{"compound": "Mo(110)/wz-Al0.67Sc0.33N(0001)/Mo(110) heterostructure under short-circuit conditions", "system": "8 cation planes thick, ordered alloy with zigzag chains of the rarer cation, bcc Mo strained to fit the film, abrupt single-domain model, with Al in place of the metal of the electrode's first plane at its top interface", "method": "RPBE on r²SCAN+rVV10 geometries", "remark": "not checked against measurements; an electrode reconstructed; such voltages were far off in lab checks, mostly with the wrong sign", "built-in potential V_bi (n-type Schottky barrier at the top electrode minus that at the bottom, at D = 0) [V]": -0.19}
{"compound": "amorphous In-Ga-Zn oxide (In:Ga:Zn = 2:1:1)", "system": "O atom (of a hydroxyl; neighbours Ga at 1.88 Å (which has 4 O), Ga at 1.92 Å (5 O); H at 0.981 Å; 0.98 Å from the defect) at interstitial H (charge +1; as a hydroxyl; nearest metals Ga at 2.4 Å, Ga at 2.6 Å, Ga at 2.8 Å, In at 3.1 Å and Zn at 3.1 Å)", "method": "r²SCAN ΔSCF", "remark": "a learned potential made the glass; without the cell's charged background, about 0.2 eV higher per unit of positive charge", "O 1s core-level shift (CLS) from the mean O binding energy in the pristine film [eV]": 2.16}
{"compound": "m-phase ZrO2 (P21/c) containing lanthanum at 6.25% and molybdenum at 3.12% of all cations", "system": "fully relaxed Zr29La2MoO64 supercell, one special quasi-random structure", "method": "DFT (LDA)", "remark": "not checked against measurements", "relative energy (polar Pca2_1 phase = 0) [meV per formula unit]": -18.6}
{"compound": "m-HfO2(-111) surface with mixed hydroxylation, 2.3 bridging and 2.3 terminal OH per nm²", "system": "reaction O-H* + O-Sn(NMe2)3* → (O)2Sn(NMe2)2* + HNMe2 (later ligand exchange; following O-H* + Sn(NMe2)4 → O-Sn(NMe2)3* + HNMe2; the grafted Sn is bonded to two O of the surface), surface cell area 1.31 nm²", "method": "r²SCAN+rVV10", "ΔZPE‡ [eV]": -0.09}
{"compound": "non-crystalline GeS2", "system": "reaction Ge-S + H2 → Ge-H + H-S of one molecule with one Ge-S bond, one bond selected for low E_TS, r = 2.25 Å, CN(attacked Ge) = 4 S, CN(leaving S) = 2 Ge, θ(Ge–S–Ge) = 104°", "method": "r²SCAN+rVV10", "remark": "a learned potential made the glass; other bonds change too; the highest of 2 saddles; rough, as the saddle's unstable mode wasn't resolved; includes a lasting rearrangement of the glass; a higher saddle may lie on the way", "change in zero-point energy from the isolated gas molecule and empty glass to the transition state [eV]": 0.11}
{"compound": "wurtzite AlN", "space_group": "P6_3mc, No. 186", "system": "pair made of substitutional B on the Al site and substitutional Si on the Al site, charge 0, C1 symmetry, local vibrational mode: the 3rd highest of 3, mostly of atoms other than the defect's B and Si, in a phonon gap", "method": "DFT (r2SCAN)", "fraction of the mode's kinetic energy on one N atom 1.79 Å from the defect Si atom": 0.02}
{"compound": "reaction Cu(P(CH3)3)(acac)* → Cu(CH3C(O)CHC(CH2)O)(P(CH3)3)* + H* on Al-terminated θ-CuAl2(001) precovered with 21.9 Cu per nm²", "system": "1.83 nm² cell, acac: acetylacetonate", "method": "harmonic transition-state theory on optB88-vdW//rev-vdW-DF2", "remark": "the same calculation in rev-vdW-DF2 missed its lab check on clean surfaces' barriers; the surface itself rearranges; a bond is so stretched that an adsorbate may be little more than its pieces; the layer rearranges into a lower form than its reference; an adsorbed state may be short-lived; it may split as it lands; counts from the reactant's rearranged layer; the top may be too high, as its layer is in a higher form than the reactant's; the layer is metastable; may be too fast, as any rise to the separated fragments isn't counted", "log10 k_fwd (s⁻¹) at 200 °C": 1.7, "log10 k_fwd (s⁻¹) at 300 °C": 3.4, "log10 k_fwd (s⁻¹) at 400 °C": 4.6}
{"compound": "gaseous SiMe2F2", "system": "name: difluorodimethylsilane", "method": "G0W0@ωB97X-D3(BJ)//ωB97X-D3(BJ)", "electron binding energy of occupied level 7, numbered downward from the highest with degenerate levels taken together [eV]": 15.3, "electron binding energy of occupied level 8, numbered downward from the highest with degenerate levels taken together [eV]": 15.7, "electron binding energy of occupied level 9, numbered downward from the highest with degenerate levels taken together [eV]": 16.4, "electron binding energy of occupied level 10, numbered downward from the highest with degenerate levels taken together [eV]": 17.3, "electron binding energy of occupied level 11, numbered downward from the highest with degenerate levels taken together [eV]": 18.9}
{"compound": "substrate-free ZrO2 film with a thickness of 6 cation layers, cut parallel to the (100) plane of the polar Pca21 crystal", "system": "polar c axis, 1×2 lateral cell of 51 Å², no passivation, 1 substitutional Si on Zr in the first cation layer", "method": "r²SCAN+rVV10", "remark": "not checked against measurements", "average bond-vector change from doping in cation layer 1, counting from the doped side [Å]": 0.61, "average bond-vector change from doping in cation layer 2, counting from the doped side [Å]": 0.34, "average bond-vector change from doping in cation layer 3, counting from the doped side [Å]": 0.16, "average bond-vector change from doping in cation layer 4, counting from the doped side [Å]": 0.06, "average bond-vector change from doping in cation layer 5, counting from the doped side [Å]": 0.04, "average bond-vector change from doping in cation layer 6, counting from the doped side [Å]": 0.03}
{"compound": "monoclinic Ga2O3", "system": "substitutional Sr on the Ga site, octahedrally coordinated Ga site, q = -1, without phonon-carrier scattering, orientation-averaged", "method": "HSE06 (partly with r²SCAN force constants) + T-matrix and Boltzmann transport", "remark": "the same calculation in r2SCAN missed its lab check on dopants that give free carriers; the defect's scattering is probably a little low", "threshold defect concentration (10% decrease in lattice thermal conductivity κ_lat, 300 K) [cm^-3]": 3.1e+19, "threshold defect concentration (50% decrease in lattice thermal conductivity κ_lat, 300 K) [cm^-3]": 6.6e+20}
{"compound": "a-In-Si-O (In:Si = 5:1) containing an H_i defect", "system": "averaged over sites, Fermi level at E_C, chemical potential from ½H2", "method": "hybrid DFT (HSE06)", "remark": "a learned potential made the glass; not checked against measurements", "energy of formation for charge state +1 [eV]": -1.00, "E_f (q = -1, hydride only at q = -1) [eV]": 1.20}
{"compound": "clean Ru(0001) surface", "system": "band of the scissor of CH2 bonded to C and three Ru (one mode per cell) at the reacting site before the step ZnEt* → Zn* + Et* (earlier: ZnEt2 dissociates at its bond to Et), 1.0 nm² supercell", "method": "DFT-PBEsol", "remark": "not checked against measurements", "IR intensity per cell from the dynamic dipole normal to the surface [km/mol]": 0.1}
{"compound": "single Re atom on freestanding monolayer 1H-WS2 with one W and its six coordinating S atoms removed", "method": "rev-vdW-DF2 on r²SCAN+rVV10 geometries", "remark": "the same calculation in r2SCAN+rVV10 missed its lab check; the empty opening is metastable", "E_ads at the most favorable site, referenced to the isolated atom, positive for binding [eV]": 8.77, "energy change from an adatom on the pristine sheet to the most stable site [eV]": -7.42}
{"compound": "adsorbed Al atom on suspended monolayer GeS with the puckered, black-phosphorus-like structure", "method": "rev-vdW-DF2", "remark": "the same atoms are lower as another defect; its spin or shape changed in this method; such values missed their lab check", "(0/1−) thermodynamic transition level above the valence band edge [eV]": 1.43, "(0/1−) thermodynamic transition level below the conduction band edge [eV]": 0.22, "(0/-1) charge transition level relative to the vacuum level [eV]": -3.72}
{"compound": "amorphous Ga-Zn oxide (Ga:Zn = 5:1)", "system": "Ga atom (bonded to 4 O; 2.84 Å from the defect) at an O vacancy holding one H (charge +1; as H on metal; the missing O was bonded to 2 Ga and 1 Zn; nearest metals Ga at 1.7 Å, Zn at 2.0 Å, Ga at 2.5 Å, Ga at 2.8 Å and Ga at 3.2 Å)", "method": "DFT (r2SCAN)", "remark": "such values missed their lab check; a learned potential made the glass", "C_Q (e²qQ/h) of ⁷¹Ga [MHz]": 24.8, "quadrupolar asymmetry parameter η_Q": 0.44}
{"compound": "fluorinated m-HfO2(-111), F areal density 18.3 × 10¹⁴ cm⁻²", "system": "top Hf atom (originally bonded to 6 F; already out on the surface, 6.3 Å from its lattice site) carrying 2 SCH3 (the surface has 2 F fewer), on a reconstructed surface, cell area 1.31 nm²", "method": "r²SCAN+rVV10", "remark": "includes a rearrangement of the surface; the surface has many rebuilt forms, and lower ones may exist; the surface is metastable, as it has a lower form", "q_Bader(Hf) [e]": 2.66, "sum of the Bader charges of the ligands [e]": -0.92, "Δz of the Hf atom (positive outward) [Å]": -0.18, "shortest Hf–surface bond length [Å]": 2.16, "remaining surface coordination of the Hf atom, ligands excluded": 2}
{"compound": "AlI3 on Al/Co-terminated CoAl(110) at an initial Al adatom coverage of 14.3 × 10¹⁴ cm⁻²", "system": "0.91 nm² surface supercell", "method": "rev-vdW-DF2", "net charge of the adsorbed species by Bader analysis [e]": -1.20, "adsorption-induced work function change [eV]": 0.39, "highest harmonic vibrational frequency of the adsorbate [cm^-1]": 230}
{"compound": "1L SnGeSeTe (SnS-type, top Ge/Te, bottom Sn/Se)", "system": "uniform P reversal, clamped lattice", "method": "HSE06 on r²SCAN+rVV10 geometries", "remark": "not checked against measurements; not at this method's own saddle", "transition barrier between opposite polarization states [meV per 4-atom cell]": 83.20}
{"compound": "zinc blende AlN with B on 16.7% of the cation sites and Lu on 16.7% of the cation sites", "system": "stress-free, one quasi-random Al32B8Lu8N48 cell", "method": "DFT (r2SCAN)", "remark": "not checked against measurements", "ΔE vs. wurtzite (B4) [meV per formula unit]": 58.2}
{"compound": "CrO2Cl2 + NH3 → Cr(NH2O)(OH)Cl2 addition transition state in the gas phase", "system": "S = 0 pathway, step 1 of 2", "method": "ωB97X-D3(BJ)", "remark": "spin-contaminated", "magnitude of the summed atomic spin populations of the first reactant": 0.27}
{"compound": "a-InGaZnO (In:Ga:Zn = 2:1:2)", "system": "Zn atom (bonded to 5 O; 3.54 Å from the defect) at an O vacancy (charge +2; the missing O was bonded to 2 In, 1 Ga and 1 Zn; nearest metals Ga at 1.6 Å, Zn at 1.9 Å, In at 2.5 Å, In at 2.7 Å and In at 3.3 Å)", "method": "HSE06 on r²SCAN geometries", "remark": "such values missed their lab check; a learned potential made the glass; includes a lasting rearrangement of the glass", "C_Q(⁶⁷Zn) [MHz]": -8.9}
{"compound": "clean rutile TiO2(110) slab", "system": "ordered monolayer of C6H6O (R-OH → RO* + H*, R = phenyl, H* on a surface anion), molecular coverage 2.61 nm⁻², 1 per periodic cell", "method": "rev-vdW-DF2", "remark": "sensitive to the slab's thickness", "number of adsorbate–surface bonds averaged over the molecules [per molecule]": 1, "d(O_mol–Ti_surf) [Å]": 1.85}
{"compound": "N-for-Si substitution at a Si dangling bond with three C back-bonds near the Al2O3/4H-SiC(0001) interface", "system": "depth 0.9 Å in the 4H-SiC, Al2O3 on Si-face (0001), interface 1", "method": "DFT (r2SCAN)", "remark": "one site in one model; not checked against measurements", "passivation reaction energy (negative if exothermic) exchanging atoms with N2 molecules and Si (Fermi level at mid-gap of 4H-SiC) [eV]": 2.95}
{"compound": "the reaction Mo((CH3)3CN)2(N(CH3)2)2* + H* → Mo((CH3)3CN)2(N(CH3)2)* + HN(CH3)2* on Si-terminated hexagonal MoSi2(10-11)", "method": "rev-vdW-DF2", "remark": "this method missed its lab check; a much lower path may exist; only an estimate, as no saddle converged", "barrier height from the separately adsorbed reactants [eV]": 1.58}